{"formula": "orthorhombic CoPtGeSi", "sg": "Pmc21", "case": "(010) surface plane, 6.0 Å thick film", "xc": "DFT (PBEsol)", "mean distance to the nearest neighbour [Å]": 2.298, "distance between the film's outermost nuclei [Å]": 4.559, "shortest distance between two atoms [Å]": 2.257}
{"formula": "rhombohedral PbCdTe2", "sg": "R3m", "case": "sheet, number of layers: 2", "xc": "DFT-LDA", "remark": "doubtful", "ionization potential [eV]": 5.1}